Simulation summary

Task: estimate the DFT (r2SCAN) result for cubic V4SiTe4Se4 [No. 216].
Answer: E_f -0.7 eV atom⁻¹

Task: estimate the hybrid DFT (HSE06) result for CsAgP2O6 [P21/c].
Answer: E_f -2.0 eV atom⁻¹